Calculated properties

[HSE] Fr2TlTaO4 in Imm2, S substituting for O (5-fold site), 3.12% S: a-axis lattice constant = 6.505 angstrom, b-axis length = 9.321 angstrom, length of lattice vector c = 7.201 angstrom, average distance from the dopant site to its nearest neighbor = 2.335 angstrom, lattice volume change on a per-atom basis = 2.761 %
[GGA-PBEsol] MoRuAl4 in #65, (010) surface plane, 16.9 Å thick layer: density of states within about 0.2 eV of the Fermi energy = 0.638 states/eV per atom
[vdW-DF-cx] MnPtCuAl in F-43m, (110) surface, 8.5 Å film: density of states within about 0.2 eV of the Fermi energy = 0.449 states/eV per atom, spin polarization around the Fermi energy = -20.76 %, maximum atom-resolved spin moment = 3.930 μB
[HSE] NbFeGe in #62, (010) surface plane, 9.5 Å thick layer: calculated energy gap = 0.00 eV
[GGA-PBEsol] LiCeCu2P2 in #164: magnetization M = 0.12 Bohr magnetons per atom
[r²SCAN+SOC] Sc3Ge2 in #148, substitutional Ta on the Sc site (Ta_Sc) (13-fold site), substitution level 1/18: density of states within about 0.4 eV of the Fermi energy = 0.639 states/eV per atom
[GGA-PBEsol] ZrCu2Zn in #225, (110) surface plane, 8.7 Å thick layer: density of states within about 0.2 eV of the Fermi energy = 0.448 states/eV per atom
[r²SCAN] W3Ge in #223, neutral Ge-on-W antisite defect (Ge_W), supercell size: 32 atoms, chemical potential limit: W-rich: energy of formation = 0.91 eV
[GGA-PBEsol] Cu5Al4 in #139, (110) surface plane, 22.2 Å thick layer: work function Φ = 4.56 eV
[HSE] MgAl2B6 in #191: calculated energy gap = 0.00 eV
[HSE] MgNi2O4 in #63: density of states within about 0.4 eV of the Fermi energy = 0.042 states/eV per atom, spin polarization around the Fermi energy = 100 %, maximum atom-resolved spin moment = 0.961 μB
[HSE] Sr3Ir4Sn4 in I-42m, neutral Sn vacancy, 33-atom cell, from the pure elements (remark: doubtful: it includes the strain energy of another functional's geometry): energy of formation = 3.20 eV
[PET-OMat-S (machine-learned potential)] PuPt5 in #8, substitutional Au on the Pt site (Au_Pt) (site 3 of 3), substitution level 1/30: substitutional energy = 0.36 eV
[HSE] VTlF2 in #166, (11-20) surface plane, 8.2 Å thick layer (remark: doubtful): work function Φ = 2.76 eV
[GGA-PBEsol] NbCuSn in #62: lowest optical phonon frequency at Γ (imaginary shown as negative) = 73.09 cm-1
[HSE] Mn6Ge2P in #189, (10-10) surface plane, 16.4 Å thick layer: density of states within about 0.2 eV of the Fermi energy = 0.420 states/eV per atom, spin polarization around the Fermi energy = -23.04 %, maximum atom-resolved spin moment = 4.020 μB
[HSE] AlGa3P2As2 in #2: effective mass of electrons = 0.24 m₀
[GGA-PBEsol] Cu4SiGeS6 in P1: atomic volume = 17.5 Å3/atom
[PET-OMAD-S (machine-learned potential)] SrLaAg2Ge2 in #164 (remark: doubtful: it relaxed to a cell whose proportions differ from the given one's by over 8%): elastic constant C44 = 27.91 GPa, νH = 0.260, longitudinal wave velocity of the polycrystalline aggregate = 3.853 km/s, transverse sound velocity vt of the polycrystalline aggregate = 2.195 km/s, ΘD (elastic) = 252.9 K
[r²SCAN] trigonal Te in #152, neutral Te vacancy (V_Te), 27-site supercell, all Δμ = 0 relative to the elemental phases (remark: doubtful: it includes the strain energy of another functional's geometry): energy of formation = 0.49 eV [experimental value: Te (P3121): vacancy formation energy = 0.8 eV (single crystal, approximate, from quenched-in acceptor concentration attributed to vacancies, quenching)]
[GGA-PBEsol] BaCuSn in #194, neutral Ba monovacancy (V_Ba), cell size N_atoms = 24: density of states within about 0.4 eV of the Fermi energy = 0.798 states/eV per atom
[r²SCAN+D3(BJ)] AlInB6N6P2 in #5: E_f = -0.57 eV per atom
[GGA-PBEsol] K3NaCu2As2 in #6, neutral interstitial As (As_i), cell size N_atoms = 32 (remark: doubtful): total spin moment per cell = 0.500 μB, maximum atom-resolved spin moment = 0.085 μB
[DFT-LDA] Cu4Zn3 in R-3, Al substituting for Zn, 16.7% Al: density of states within about 0.4 eV of the Fermi energy = 0.240 states/eV per atom
[r²SCAN] GeF2 in #19, substitutional Bi on the Ge site (Bi_Ge), substitution level 1/8: calculated max. energy gap near EF = 1.955 eV, calculated E_LUMO − E_HOMO = 1.330 eV
[GGA-PBEsol] MoFe2Pt3 in #123, (110) surface plane, 5.7 Å thick layer: γ_surf = 2.72 J/m^2
[HSE] Ni2Zn2Ge, film with its surfaces parallel to the (10-10) planes, around 14 Å in thickness, indices relative to the ordered structure's axes, outermost Ni exchanged for Co (remark: doubtful): work function Φ = 3.97 eV
[r²SCAN-L] LiCdTi2Al2Ga2 in #42 (remark: doubtful: it includes the strain energy of another functional's geometry): E_f = -0.28 eV per atom
[HSE] Mn3Pd7 in #12, (100) surface plane, 6.8 Å thick layer (remark: not the ground state): calculated energy gap = 0.00 eV
[OFR2] In5Sn in R32, neutral In vacancy (next to 9 In and 3 Sn), 24-atom cell, Sn-rich (remark: doubtful: it includes the strain energy of another functional's geometry): energy of formation = 0.29 eV
[PBEsol+DMFT] IrCo, film with its surfaces parallel to the (010) planes, thickness ≈ 8 Å, indexed as {0001} in the underlying hexagonal cell, Ni substituted for the outermost Co: calculated energy gap = 0.00 eV
[MACE-MPA-0 (machine-learned potential)] SrCa2Pd2 in #127: polycrystalline shear modulus in the Voigt-Reuss-Hill approximation = 17.57 GPa, Young's modulus (Voigt–Reuss–Hill average) = 45.18 GPa, elastic constant C11 = 59.50 GPa, elastic constant C12 = 24.72 GPa, elastic constant C13 = 25.75 GPa, elastic constant C33 = 46.57 GPa